VRh₅ (space group No. 65) was studied in r²SCAN, where its ρλ along the worst axis equals 11.3 ×10⁻¹⁶ Ω m².
Within r²SCAN, Mg6Rh5Ag (space group Cmmm) is found to have a ρλ along the worst axis of 14.8 ×10⁻¹⁶ Ω m².
Within r²SCAN, Sr₂PdCuIn₄ (space group No. 38) is found to have a ρλ along the worst axis of 22.2 ×10⁻¹⁶ Ω m².
Within r²SCAN, Pt₆Zn₈Ga (space group No. 148) is found to have a ρλ along the worst axis of 12.8 ×10⁻¹⁶ Ω m².
VNi₄Ga₃ (space group No. 123) was studied in r²SCAN, where its ρλ along the worst axis equals 19.0 ×10⁻¹⁶ Ω m².
Within r²SCAN, Tl6RuO6 (space group R-3) is found to have a ρλ along the worst axis of 77.8 ×10⁻¹⁶ Ω m² and a degree of transport spin polarisation of 100 %.
Rb₂CuFeSe₄ (space group No. 70) was studied in r2SCAN+rVV10, where its ρλ along the worst axis equals 98.1 ×10⁻¹⁶ Ω m² and its degree of transport spin polarisation equals 100 %.
Hf2ZrRu3 (space group P-3m1) was studied in r²SCAN, where its ρλ along the worst axis equals 25.4 ×10⁻¹⁶ Ω m².